DFT results

## C7H14CuN4S2 in P2_1
hybrid DFT (HSE06) results
calculated band-gap energy: 3.13 eV

## RbPdPuTe3 in P2_1/m
r2SCAN+rVV10 results
calculated band-gap energy: 0.00 eV

## Nb3SI4Cl3 in P3m1
hybrid DFT (HSE06) results
calculated band-gap energy: 1.63 eV

## Na3LiTcO5 in P-1
hybrid DFT (HSE06) results
calculated band-gap energy: 1.86 eV